| Crystal | Symmetry | Case | Functional | IP [eV] |
|---|---|---|---|---|
| ordered In₀.₆Al₀.₄P₀.₈Sb₀.₂ | No. 160 | (11-20)-oriented surface, d_slab = 6.2 Å | hybrid DFT (HSE06) | 5.5 |
| In₃P₂As | No. 9 | (010)-oriented surface, d_slab = 6.3 Å | DFT (r2SCAN) | 5.3 |
| HgPb₂Br₄ | No. 12 | (001)-oriented surface, d_slab = 21.7 Å | DFT (LDA) | 6.7 |
| Cs₂Sb₂Al₂O₇ | No. 164 | (10-10)-oriented surface, d_slab = 9.9 Å | hybrid DFT (HSE06) | 4.4 |